C8H6ClN3O (P-1) was studied in HSE06, where its calculated band gap equals 4.29 eV.
C14H13Ag2NO5P2 (P-1) was studied in r2SCAN+rVV10 shifted to the HSE06 gap, where its refractive index at long wavelengths equals 1.74, its electronic permittivity equals 3.02, its refractive index at 589 nm equals 1.77, its birefringence at long wavelengths equals 0.108, its birefringence at 589 nm equals 0.117 and its Abbe number equals 31.
Ir-193 Mossbauer data on Cr2Ni5Ir2 (P-1) was studied in r2SCAN, where its isomer shift against Ir metal (Ir) equals 1.23 mm/s.
RbAuHfTe3 (P2_1/m) was studied in r2SCAN+rVV10, where its band centre from the valence band top (filled shells, Te 5s) equals -11.58 eV, its electrons per atom (filled shells, Te 5p) equals 4.6 and its band centre from the valence band top (filled shells, Te 5p) equals -3.00 eV.